Simulation summary

Task: estimate the r2SCAN+rVV10 result for the (10-10) surface of MnCuGa [P-62m] (8.1 Å film).
Answer: electronic density of states near the Fermi level (within about 0.2 eV) 0.475 states/eV per atom, spin polarization P close to the Fermi level -30.39 % and maximum site-projected spin moment 4.123 μB

Q: What does r2SCAN+SOC give for an intermetallic Ca2LaIr(0 1 0) slab [Pnma, No. 62] (14.4 Å thin film)?
A: The electronic density of states near the Fermi level (within about 0.2 eV) is 0.795 states/eV per atom.

Q: What does GGA-PBEsol give for intermetallic Ir3InAl2 [P4/mmm, No. 123]?
A: The electronic density of states near the Fermi level (within about 0.2 eV) is 0.288 states/eV per atom, the G_VRH is 96.82 GPa, the modulus of elasticity (Hill average) is 254.0 GPa, the elastic stiffness coefficient c11 is 378.9 GPa, the elastic stiffness coefficient c12 is 123.4 GPa and the elastic stiffness coefficient c13 is 179.6 GPa.

Task: estimate the vdW-DF-cx result for scandium rhodium aluminum silicide (Sc3RhAl3Si2) [P-62m, No. 189].
Answer: electronic density of states near the Fermi level (within about 0.2 eV) 0.347 states/eV per atom

Task: estimate the r2SCAN+rVV10 result for an intermetallic MnFe3PtPd(1 1 0) slab [Pmm2, No. 25] (8.5 Å thin film).
Answer: electronic density of states near the Fermi level (within about 0.2 eV) 0.564 states/eV per atom, spin polarization P close to the Fermi level -48.52 % and maximum site-projected spin moment 4.105 μB

Q: What does DFT-LDA give for an intermetallic Nb2MoNi(1 1 0) slab [P4/mmm, No. 123] (9.1 Å thin film) (remark: doubtful)?
A: The electronic density of states near the Fermi level (within about 0.2 eV) is 0.922 states/eV per atom.

Q: What does GGA-PBEsol give for a L21 InAg2Y(1 1 0) slab (7.3 Å thin film)?
A: The electronic density of states near the Fermi level (within about 0.2 eV) is 0.633 states/eV per atom.

Task: estimate the GGA-PBEsol result for a (11-20)-oriented slab of intermetallic ZrAuGa (thickness ≈ 9 Å, Ag substituted for the outermost Au).
Answer: electronic density of states near the Fermi level (within about 0.2 eV) 0.950 states/eV per atom

Q: What does SOGGA give for the (1 1 0) facet of cobalt boride (CoB) [I41/amd, No. 141] (6.2 Å thin film)?
A: The electronic density of states near the Fermi level (within about 0.2 eV) is 0.687 states/eV per atom.

Task: estimate the r2SCAN+D3(BJ)-ATM result for the (100) surface of Y2InSn2 [P4/mbm] (3.9 Å film) (remark: doubtful).
Answer: electronic density of states near the Fermi level (within about 0.2 eV) 0.887 states/eV per atom

Q: What does HSE give for the (110) surface of Fe3CoPt4 [P4/mmm] (7.6 Å film) (remark: doubtful: the cells may be in different spin or electronic states, so their differences needn't come from the stated change)?
A: The electronic density of states near the Fermi level (within about 0.2 eV) is 0.331 states/eV per atom, the spin polarization P close to the Fermi level is -45.64 % and the maximum site-projected spin moment is 3.655 μB.

Q: What does GGA-PBEsol give for an intermetallic Zr2PtGa2(1 0 0) slab [P4/mbm, No. 127] (9.7 Å thin film)?
A: The electronic density of states near the Fermi level (within about 0.2 eV) is 0.711 states/eV per atom.

Q: What does GGA-PBEsol give for the (0 0 1) facet of titanium molybdenum carbide (Ti2MoC3) [Pnma, No. 62] (9.1 Å thin film)?
A: The electronic density of states near the Fermi level (within about 0.2 eV) is 0.390 states/eV per atom.

Q: What does r2SCAN+rVV10 give for an intermetallic Yb3Co(1 0 0) slab [Pnma, No. 62] (7.1 Å thin film)?
A: The electronic density of states near the Fermi level (within about 0.2 eV) is 8.061 states/eV per atom.

Q: What does GGA-PBEsol give for an intermetallic HfNbIn(1 1 0) slab [I4mm, No. 107] (12.5 Å thin film)?
A: The electronic density of states near the Fermi level (within about 0.2 eV) is 1.385 states/eV per atom.

Q: What does MS-PBEl give for intermetallic VNiGa [P-6m2, No. 187]?
A: The electronic density of states near the Fermi level (within about 0.2 eV) is 0.956 states/eV per atom and the mean magnitude of the group velocity on the Fermi surface is 1.767 10⁵ m/s.

Q: What does r2SCAN+D3(BJ)-ATM give for an intermetallic RhAg3Zn4(1 1 0) slab [P4/mmm, No. 123] (6.5 Å thin film) (remark: doubtful)?
A: The electronic density of states near the Fermi level (within about 0.2 eV) is 0.305 states/eV per atom.

Task: estimate the HSE result for a (001) film of Ta2W (about 10 Å thick, with Ti for the outermost Ta).
Answer: electronic density of states near the Fermi level (within about 0.2 eV) 0.605 states/eV per atom

Q: What does vdW-DF3-opt1 give for intermetallic Cu3In2 [P-3m1, No. 164]?
A: The electronic density of states near the Fermi level (within about 0.2 eV) is 0.243 states/eV per atom.

Task: estimate the r²SCAN result for the (11-20) surface of ZrNiSi [P63mc] (8.0 Å film).
Answer: electronic density of states near the Fermi level (within about 0.2 eV) 0.512 states/eV per atom

Q: What does PBEsol+SOC give for Zr2InAl [Pmmm]?
A: The electronic density of states near the Fermi level (within about 0.2 eV) is 0.761 states/eV per atom and the mean magnitude of the group velocity on the Fermi surface is 3.932 10⁵ m/s.

Task: estimate the r²SCAN result for the (010) surface of Hf2NiGe2 [C2/m] (7.8 Å film).
Answer: electronic density of states near the Fermi level (within about 0.2 eV) 0.722 states/eV per atom

Q: What does HSEsol give for an intermetallic Zr4CuGa(1 0 1) slab [P4/mcc, No. 124] (6.1 Å thin film)?
A: The electronic density of states near the Fermi level (within about 0.2 eV) is 0.831 states/eV per atom.

Task: estimate the BEEF-vdW result for the (110) surface of Pd4Cu5 [I4/mmm] (17.0 Å film).
Answer: electronic density of states near the Fermi level (within about 0.2 eV) 0.508 states/eV per atom

Task: estimate the HSE result for the (110) surface of ZrPdNiSn [F-43m] (9.1 Å film).
Answer: electronic density of states near the Fermi level (within about 0.2 eV) 0.458 states/eV per atom

Task: estimate the GGA-PBEsol result for a Sc5CO5(1 0 0) slab [C2/m, No. 12] (9.4 Å thin film).
Answer: electronic density of states near the Fermi level (within about 0.2 eV) 0.354 states/eV per atom

Task: estimate the r²SCAN result for the (100) surface of Lu2Au2In [P4/mbm] (11.6 Å film).
Answer: electronic density of states near the Fermi level (within about 0.2 eV) 0.732 states/eV per atom

Task: estimate the r²SCAN result for the (001) surface of W2Mo [Cmcm] (4.5 Å film) (remark: doubtful).
Answer: electronic density of states near the Fermi level (within about 0.2 eV) 0.858 states/eV per atom

Task: estimate the HSE result for lanthanum rhodium palladium phosphide (LaRhPdP2) [P4/nmm, No. 129].
Answer: electronic density of states near the Fermi level (within about 0.2 eV) 0.284 states/eV per atom

Q: What does r2SCAN+SOC give for intermetallic LaAu2AgAl2 [P-3m1, No. 164]?
A: The electronic density of states near the Fermi level (within about 0.2 eV) is 0.460 states/eV per atom.

Q: What does GGA-PBEsol give for cesium copper arsenide (CsCuAs) [C2/m, No. 12]?
A: The electronic density of states near the Fermi level (within about 0.2 eV) is 0.681 states/eV per atom, the G_VRH is 11.45 GPa, the modulus of elasticity (Hill average) is 29.50 GPa, the Poisson's ratio (Voigt–Reuss–Hill average) is 0.289, the polycrystalline longitudinal elastic wave velocity vl is 2.773 km/s and the transverse elastic wave velocity in the polycrystal is 1.511 km/s.

Task: estimate the HSE12 result for an intermetallic IrCo(10-11) slab [R-3m, No. 166] (4.5 Å thin film) (remark: doubtful: the cells may be in different spin or electronic states, so their differences needn't come from the stated change).
Answer: electronic density of states near the Fermi level (within about 0.2 eV) 0.363 states/eV per atom, spin polarization P close to the Fermi level -2.70 % and maximum site-projected spin moment 2.328 μB